| Compound | Space group | Method | Result |
|---|---|---|---|
| BaMgZn2Ga2 | P-3m1 | r²SCAN | interband ε2 at 0.5 eV 42; interband ε2 at 0.75 eV 20; interband ε2 at 1 eV 16; interband ε2 at 1.25 eV 17; interband ε2 at 1.5 eV 19; interband ε2 at 2 eV 30 |
| Ti4CuGaN2 | P-6m2 | r²SCAN | magnitude of the Ga quadrupole coupling constant 59.7 MHz; highest nuclear quadrupole resonance frequency of gallium 29.8 MHz; zz component of the N electric-field-gradient tensor in its principal axis system 0.00 ×10²¹ V/m² |
| PrCo2Ga | P2/m | r²SCAN | mean Bader atomic volume of praseodymium 21.2 Å3; mean Bader atomic volume of cobalt 17.2 Å3; mean Bader atomic volume of gallium 15.6 Å3 |
| BaSrMg2 | P4/mmm | r²SCAN | plasma frequency ωp 3.69 eV; square root of the mean-square Fermi velocity 4.83 ×10⁵ m/s; λ × ρ0 18.9 ×10⁻¹⁶ Ω m²; minimum plasma frequency 3.63 eV; maximum plasma energy ħω_p 3.82 eV; ρ0λ along the best axis 17.8 ×10⁻¹⁶ Ω m² |
| Ni8GaB2 | C2/m | r²SCAN | worst-axis ρ0λ 13.6 ×10⁻¹⁶ Ω m² |
| RbCuCl3 | C2/c | r²SCAN | conduction-band effective mass at 16° from the a axis 9.2 m_0; electron m* (∥ b) 25 m_0 |
| CaGa2Al4 | Cmmm | r²SCAN | perceptual lightness L* 85; a* 0.00; CIE b* -5; CIELAB chroma 5 |
| La4SiPSe2 | P2/m | r2SCAN+rVV10 | mean Bader effective charge QB of La 1.62 e; mean Bader effective charge QB of Si -1.87 e; mean Bader effective charge QB of P -1.81 e; mean Bader effective charge QB of Se -1.40 e |